Computed values

compound  system  method  remark  result
initially adsorbate-free 4H-SiC(11-20) bearing 14.9 adsorbed HF per nm²  periodic surface cell, 1.07 nm² in area  r²SCAN+rVV10  a rebuilt layer, which a real surface needn't reach  pre-modification mean Bader charge of surface Si that becomes bonded to 1 added F 2.79 e; ⟨q_Bader⟩ after modification, surface Si coordinated by 1 added F 3.05 e; mean interatomic distance, prior to modification, along the Si–C back bonds that stay intact, for surface Si binding 1 added F 1.827 Å; mean Si–C back-bond length after modification, intact back bonds of surface Si bonded to 1 added F 1.858 Å
fluorinated hexagonal La2O3(0001) model with F, restructured, after 1.7 O per nm² were each replaced by 2 F  periodic surface cell, 1.20 nm² in area  r²SCAN+rVV10  -  pre-modification mean Bader charge of surface La that becomes bonded to 1 added F 2.20 e; ⟨q_Bader⟩ after modification, surface La coordinated by 1 added F 2.22 e; bond distance before modification, averaged over the intact back bonds to the F and O neighbors of surface La that goes on to bind 1 added F 2.450 Å; mean bond length of the unbroken La–F and La–O backbonds after surface modification (surface La bound to 1 of the added F atoms) 2.441 Å
TiO2-terminated tetragonal SrTiO3 (001), originally clean, after adsorbing 2.5 HBr per square nanometre  periodic surface cell, 1.21 nm² in area  r²SCAN+rVV10  a rebuilt layer, which a real surface needn't reach  average Bader charge before modification on lifted surface O bonded to 2 added H -1.25 e; average Bader atomic charge after the modification, for lifted surface O bonded to 2 of the added H -1.22 e
initially bare ZrN(100), after replacing 2.4 N per nm² by O  0.84 nm² cell  r²SCAN+rVV10  -  pre-modification mean Bader charge of surface Zr that becomes bonded to 1 added O 1.96 e; ⟨q_Bader⟩ after modification, surface Zr coordinated by 1 added O 1.93 e; mean interatomic distance, prior to modification, along the Zr–N back bonds that stay intact, for surface Zr binding 1 added O 2.272 Å; mean Zr–N back-bond length after modification, intact back bonds of surface Zr bonded to 1 added O 2.252 Å
fluorinated anatase TiO2(101), with 5.2 terminal F and 5.2 bridging F per nm², after replacing 5.2 O per nm² by 2 F each  1.16 nm² cell  r²SCAN+rVV10  a rebuilt layer, which a real surface needn't reach  average Bader charge before modification on lifted surface Ti bonded to 1 added F 2.38 e; average Bader atomic charge after the modification, for lifted surface Ti bonded to 1 of the added F 2.44 e; mean length of the intact back bonds to F, O before the modification (lifted surface Ti bonded to 1 F of the added atoms) 1.948 Å; mean length of the intact back bonds to F, O after the modification (lifted surface Ti bonded to 1 F of the added atoms) 1.983 Å
(0001) face of β-Si3N4 (6.0 OH + 6.0 NH per nm²) after adsorption of 1.3 HF per nm²  periodic surface cell, 1.50 nm² in area  r²SCAN+rVV10  a rebuilt layer, which a real surface needn't reach; the starting surface has a lower form  pre-modification mean Bader charge of surface Si that becomes bonded to 1 added F 3.22 e; ⟨q_Bader⟩ after modification, surface Si coordinated by 1 added F 3.26 e; mean interatomic distance, prior to modification, along the Si–N back bonds that stay intact, for surface Si binding 1 added F 1.735 Å; mean Si–N back-bond length after modification, intact back bonds of surface Si bonded to 1 added F 1.709 Å
diamond(100)-(2×1), with one H on each dimer atom, after replacing 15.8 H per nm² by Br  periodic surface cell, 1.01 nm² in area  r²SCAN+rVV10  a rebuilt layer, which a real surface needn't reach  pre-modification mean Bader charge of surface C that becomes bonded to 1 added Br 0.01 e; ⟨q_Bader⟩ after modification, surface C coordinated by 1 added Br -0.03 e; initial mean bond distance to back-bonded C neighbours, intact bonds, for surface C that takes up 1 added Br 1.561 Å; mean bond distance from surface C carrying 1 added Br to its back-bonded C neighbours, intact bonds, after modification 1.503 Å
HCl-treated MoO3(010) (alpha phase, bare before treatment, 3.1 molecules adsorbed per nm²)  periodic surface cell, 1.29 nm² in area  r²SCAN+rVV10  a rebuilt layer, which a real surface needn't reach; the slab may be too thin  pre-modification mean Bader charge of surface Mo that becomes bonded to 1 added Cl 2.80 e; ⟨q_Bader⟩ after modification, surface Mo coordinated by 1 added Cl 2.79 e; mean interatomic distance, prior to modification, along the Mo–O back bonds that stay intact, for surface Mo binding 1 added Cl 1.875 Å; mean Mo–O back-bond length after modification, intact back bonds of surface Mo bonded to 1 added Cl 1.845 Å
AlN(0001), with three F for every four top Al atoms, after replacing 4.0 N per nm² by 3 F each  periodic surface cell, 1.00 nm² in area  r²SCAN+rVV10  a rebuilt layer, which a real surface needn't reach; the polar slab has an unscreened field  pre-modification mean Bader charge of surface Al that becomes bonded to 1 added F 2.51 e; ⟨q_Bader⟩ after modification, surface Al coordinated by 1 added F 2.54 e; bond distance before modification, averaged over the intact back bonds to the F and N neighbors of surface Al that goes on to bind 1 added F 1.887 Å; mean bond length of the unbroken Al–F and Al–N backbonds after surface modification (surface Al bound to 1 of the added F atoms) 1.875 Å